Computed values

According to RPBE-D3//r2SCAN+rVV10, Si2H6 on the bare InP(110) surface (non-dissociative adsorption, θ = 0.68 nm⁻²) (remark: the same calculation in r2SCAN+rVV10 missed its lab check) has an adsorbate binding energy Eb (more negative = stronger binding) of -0.45 eV.

At the TASK level, an interfacial Si vacancy (V_Si) at SiO2/Si(001), model 2 (distance from interface 1 into the Si: 2.7 Å) (remark: one site in one model; one charge is only metastable; includes a wider rearrangement of the stack; the same calculation in HSE06 missed its lab check) shows an ε(+1/0) − E_VBM, Si of -0.12 eV and an ε(-1/-2) − E_VBM, Si of 1.05 eV.

According to hybrid DFT (HSE06), tetragonal (P42/nmc) ZrO2 with Mg on 6.25% of the cation sites and Nb on 12.5% of the cation sites (stress-free, one quasi-random Zr26Nb4Mg2O64 cell) (remark: not checked against measurements; the tetragonal cell is distorted, and is tetragonal only on average) has a tr(ε∞)/3 of 4.68.

According to DFT (r2SCAN), an interstitial Mn atom in organosilicate glass (SiCOH) with 25% CH2 bridges (defect charge +1, energetically preferred site of each cell, arithmetic mean over cells) (remark: the glass is a bond-switching model) has a QB(Mn) of 0.91 e and a N↑ − N↓ of 6 Bohr magnetons.

At the hybrid DFT (HSE06) level, an interstitial manganese atom in ordered In0.5Al0.5P (P-4m2) (remark: a lower state may be missing; this method missed its lab check) shows a most positive stable charge of 2 e and a q_min (lowest stable charge state) of 0.00 e.

According to harmonic transition-state theory on RPBE//rev-vdW-DF2, the reaction Ni(dmap)* → Ni* + dmap* on Ni/Si-terminated NiSi(010) (axes b < a < c) (dmap: 1-dimethylamino-2-propoxide) has a log10 of the forward rate constant in s⁻¹ at 200 °C of 6.0, a log10 of the forward rate constant in s⁻¹ at 300 °C of 7.2, a log10 of the forward rate constant in s⁻¹ at 400 °C of 8.0 and a log10(k_rev/s⁻¹) at 300 °C, per site at unit coverages of 11.6.

At the PBEsol on r2SCAN geometries level, migration of the iron interstitial in elemental tantalum (Ta) (Im-3m) (remark: not checked against measurements; activation energies built on it missed their lab check) shows an Em (3D) of 0.11 eV.

At the harmonic transition-state theory on optB88-vdW//rev-vdW-DF2 level, the reaction SiH2Cl2* → SiH2Cl* + Cl* on Si-terminated CoSi2(111) precovered with 9.0 Cl per nm² (1.12 nm² cell) (remark: the same calculation in rev-vdW-DF2 missed its lab check on clean surfaces' barriers; the surface itself rearranges; the layer rearranges into a higher form than its reference, and a lower one may exist; the barrier may be too high, as the path starts above the reactants' lowest state; may include a further rebuilding of the surface) shows a log10(k_rev/s⁻¹) at 300 °C, per site at unit coverages of -6.5.

At the hybrid DFT (HSE06) level, boron substituting for magnesium in B1 magnesium monoxide (overall spin moment 1 μB when the defect charge is 0, 0 μB when it is -1) (remark: one vibration describes it poorly; from an extrapolated curve; such barriers missed their lab check, and real ones can be far lower) shows a Marcus barrier for electron capture in charge state 0 of 0.41 eV.

At the hybrid DFT (HSE06) level, Cl on O's site next to interstitial F in monoclinic ZrO2 (P21/c) (charge +1, spin 1/2, on the O site with 3 Zr at a mean 2.09 Å, about C1 symmetry, nucleus: O with 3 Zr at 2.05 to 2.16 Å, 4.6 Å from the atom with the most spin) (remark: this charge is never the stable one) shows an atomic p spin population ρp (PAW sphere) of 0.031 electrons.

According to PBE0-D4//rev-vdW-DF2, solid MnSn(C12H26N2)(C5H5)(CO)2 (C12H26N2 has SMILES CC([N-]C(C)(C)C)C(C)[N-]C(C)(C)C) (ordered model of a disordered molecular solid, P21/c symmetry, primitive-cell Z = 4) (remark: the same calculation in rev-vdW-DF2 missed its lab check on differences between like compounds) has a static-lattice sublimation energy of 123.3 kJ/mol, a molar enthalpy of sublimation at T = 298 K, taken as the electronic sublimation energy minus 2RT of 118.3 kJ/mol and a DFT-D4 dispersion term in the electronic sublimation energy of 139.3 kJ/mol.

At the hybrid DFT (HSE06) level, mercury substituting for germanium in argutite (germanium(IV) oxide) (charge 0, spin 1, about D2h symmetry, nucleus: O with 3 Ge at 1.87 to 1.89 Å, 4.37 Å from the atom with the most spin, mean of 2 alike) shows a ¹⁷O Fermi contact term of -6.30 MHz, an anisotropic part b of the ¹⁷O hyperfine interaction (A∥ = a_iso + 2b) of -2.55 MHz, an e²qQ/h for ¹⁷O of 8.00 MHz, an EFG asymmetry parameter η of 0.09, an atomic spin population (Voronoi partitioning) of 0.027 electrons and a s-orbital spin population in the atom's PAW sphere of 0.002 electrons.

According to HSE06//r2SCAN+rVV10, the reaction OH(surface) + HF(g) → F(surface) + H2O(g) on Si(111):OH (1 ML OH on the top Si atoms) after substitution of 5.2 OH nm⁻² by F (surface unit cell of 1.15 nm²) (remark: r2SCAN+rVV10 missed its lab check on metals) has an average reaction energy from zero to this coverage of -0.33 eV and a mean energy of reaction for raising the coverage from 2.6 per nm² to this value of -0.32 eV.

According to transition-state theory on ωB97M-V//r2SCAN+rVV10, the ligand transfer F* + Hacac → acac* + HF, which hands acac to a top Ga atom (originally bonded to 3 N and 3 F) on GaN(0001), with three F for every four top Ga atoms (1.40 nm² cell) (remark: r2SCAN+rVV10 missed its lab check on barriers; a higher saddle may lie on the way; other bonds change too; the barrier may be largely the molecule's release from another site; the polar slab has an unscreened field; the products lie above the transition state) has a log10 k (k in s⁻¹) at 150 °C, starting from the adsorbed state of 8.3, a log10 k (k in s⁻¹) at 250 °C, starting from the adsorbed state of 9.1 and a log10 k (k in s⁻¹) at 350 °C, starting from the adsorbed state of 9.7.

According to r2SCAN with HSE06 band edges, palladium substituting for strontium in cubic strontium titanium trioxide (Pm-3m) (μi = μi(pure element) for every species) (remark: not checked against measurements) has a formation energy ΔEf with the Fermi level at the center of the bandgap of 7.58 eV and an energetically most favorable charge state, Fermi level halfway between VBM and CBM of 0.00 e.

At the TASK level, a Si-site vacancy close to the interface of a ZrO2/SiO2 bilayer on Si(001) (4-fold Si-coordinated site in Si, 1.7 Å away from interface 1, where the upper Si(001) face meets SiO2) (remark: one site in one model; includes a wider rearrangement of the stack; the same calculation in HSE06 missed its lab check) shows an ε(0/-1) − E_VBM, Si of 0.47 eV.

At the rev-vdW-DF2 level, C diffusion along the coincidence interface of Rh(111) with two sheets of graphene (surface cell ratio 13:16, relative rotation 13.9°, residual graphene strain -1.6% / -1.6%) (remark: the same calculation in r2SCAN missed its lab check; an idealized interface) shows a Q = E_f + Em along [-101] (E_f = 0 if no defect must form) of 0.82 eV, a Q = E_f + Em along [1-21] (E_f = 0 if no defect must form) of 0.82 eV, an activation energy difference relative to bulk diffusion, along the easiest direction of -0.83 eV and a difference between grain-boundary and bulk activation energies plus segregation energy (lowest-barrier direction) of -1.24 eV.

At the DFT (r2SCAN) level, Sn migration by the interstitial mechanism in Ni2Si (Pnma) (axes b < a < c) (remark: not checked against measurements; the whole cell distorts, so it may depend on the cell's size) shows an energy barrier for migration parallel to [010] of 2.12 eV, a migration energy in the (001) plane of 2.18 eV, an Em (3D) of 2.39 eV and a highest saddle-point energy along the Sn diffusion path relative to bulk Sn of 7.28 eV.

According to TASK on r2SCAN geometries, Cl-doped wurtzite CdS (P6₃mc) with Cl on 1.39% of the S sites (2.8×10²⁰ cm⁻³) (neutral dopants in a periodic supercell, lattice constants fixed at the undoped r2SCAN+rVV10 values, without SOC) (remark: the same calculation in HSE06 missed its lab check) has a calculated band gap change of the undoped host at the same electron concentration in a jellium background of -0.025 eV, a blue shift of the absorption edge of the undoped host at the same electron concentration in jellium of 0.642 eV, an optical effective mass for the same electron doping modelled by a uniform neutralising background instead of dopants of 0.330 m_e and an unscreened ħω_p (undoped host, same electron count, jellium background) of 1.08 eV.

At the RPBE level, the substitutionally Bi-doped Σ9 (221)[1-10] symmetric tilt boundary in fcc Cu (bismuth at an areal density of one atom per 0.39 nm² of interface, tensile loading normal to the interface at 0 K, no transverse strain allowed, 80-site bicrystal with a minimum width of 5.1 Å and interfaces 12 Å apart) (remark: not checked against measurements; the boundary with Bi gave way in part first, so it may depend much on the loading steps) shows a gain in theoretical tensile strength over the clean boundary (negative if weakened) of -30.1 %.

According to RPBE, an isolated Re adatom on Mo(110) with a 0.5 ML (2×1) overlayer of O occupying threefold hollow sites (surface reaction allowed) (remark: the same calculation in r2SCAN+rVV10 missed its lab check; it reacts with the surface, and a lower structure may well be missing) has a binding energy relative to the free atom (positive = bound) of 4.26 eV.

According to HISS, interstitial F in α-quartz SiO2 (P3221) (net spin 0 μB at charge +1 and 1 μB at charge 0, in a metastable form at charge 0) (remark: the same atoms are lower as another defect) has an offset ΔQ of the potential energy curve minima for charge states +1 and 0 of 3.19 amu^½ Å and a largest single-atom relaxation between charge states +1 and 0 of 0.32 Å.

According to transition-state theory on HSE06-D3(BJ)//r2SCAN+rVV10 with a ωB97M-V cluster correction, the etch step (*Ge)(*GeH)2GeBr + H2O(g) → (*Ge)(*GeH)GeBr(OH) + *GeH2 (H2O breaking the Ge-Ge chain bond) on Ge(110), with one H on each top Ge atom (1.36 nm² cell) (remark: r2SCAN+rVV10 missed its lab check on barriers) has a log10 of the elementary-step rate per free surface site in s⁻¹ from the gas at p = 1 Torr and T = 25 °C of -39.7, a log10 of the elementary-step rate per free surface site in s⁻¹ from the gas at p = 1 Torr and T = 250 °C of -21.6, a log10 of the elementary-step rate per free surface site in s⁻¹ from the gas at p = 1 Torr and T = 600 °C of -11.8, a log₁₀ of the surface reaction rate constant k (s⁻¹) from the adsorbed state at 25 °C of -33.9 and a log₁₀ of the surface reaction rate constant k (s⁻¹) from the adsorbed state at 250 °C of -14.8.

At the RPBE level, a single Zn adatom on W(110), with half a layer of O in threefold hollows (2×1) (unreacted with the surface) (remark: the same calculation in r2SCAN+rVV10 missed its lab check) shows a binding energy relative to the free atom (positive = bound) of 0.37 eV.